Computed values

We ran PBE on a 2D sheet of In4Al3GaSe4Te4 (remark: doubtful: the cell and its end members may not have kept one structure) and found that its enthalpy of mixing from the two-dimensional end members InGaSeTe and InAlSeTe of the same structure type is -3.319 meV/atom.